RbPd4S2 [Cmmm]
functional: r²SCAN+rVV10
theoretical E_gap: 0.00 eV

Pb2SnTeSe2 [P-3m1, No. 164]
functional: hybrid DFT (HSE06)
theoretical E_gap: 0.48 eV

LiSr2CuAs2 [P-6m2, No. 187]
functional: hybrid DFT (HSE06)
theoretical lowest direct bandgap: 1.28 eV

KSbH2 [C2, No. 5]
functional: DD-r²SCANH with spin-orbit coupling
theoretical E_gap: 3.42 eV

elpasolite Rb2NaLuF6
functional: DFT (r2SCAN)
maximum zone-center phonon frequency without the nonanalytic correction: 512 cm-1
wavenumber of the most intense Raman band: 72 cm-1
scattering efficiency S of the strongest band at Raman shifts above 50 cm⁻¹: 14.7 10⁻⁹ per cm and steradian
total Raman scattering efficiency above 50 cm⁻¹ (excluding LO modes): 32.7 10⁻⁹ per cm and steradian
area of the strongest Raman peak normalized to the total area above 50 cm⁻¹ (LO phonons omitted): 45 %

Zr6Ti4Sb7 [P-31m, No. 162]
functional: DFT (r2SCAN)
electron group velocity at the Fermi surface: 2.22 10⁵ m/s

Sn2SeS [Pmn2_1, No. 31]
functional: DFT (r2SCAN)
theoretical Kane energy parameter of the lowest vertical band-to-band transition: 2.64 eV
theoretical absorption onset relative to the band gap: 0.40 eV

Tl2Te3 (dithallium tritelluride) [C2/c, No. 15]
functional: r²SCAN+rVV10
lowest Γ-point optical vibrational wavenumber: 21 cm-1
ω_max(Γ) with LO–TO splitting: 147 cm-1

alpha-trimagnesium dibismuthide
functional: r²SCAN+rVV10
crystallographic density Dx: 5.91 g cm⁻³
decomposition energy ΔEd (compound minus competing phases): -75 meV per atom
atomisation energy per atom: 2.42 eV/atom
lab value: density = 5.945 g/cm³ (298 K)

SrAg2 [Imma]
functional: DFT (r2SCAN)
crystallographic density Dx: 6.58 g cm⁻³
decomposition energy ΔEd (compound minus competing phases): -43 meV per atom
atomisation energy per atom: 2.80 eV/atom
total density of states (TDOS) at EF: 0.35 per eV per atom

CrB-type yttrium monosilicide
functional: DFT-PBEsol
smallest principal plasma frequency: 2.12 eV
max. eigenvalue of the ωp tensor: 5.44 eV
vF (rms): 4.64 10⁵ m/s
bulk resistivity times mean free path, ρ0λ: 17.0 10⁻¹⁶ Ω m²
product of bulk resistivity and mean free path along the most favourable axis: 8.0 10⁻¹⁶ Ω m²
highest ρλ among the transport axes: 52.6 10⁻¹⁶ Ω m²

YAgBi2 [P4/nmm, No. 129]
functional: PBEsol with the coupling to phonons
electronic specific heat coefficient γ: 3.51 mJ/(mol K²)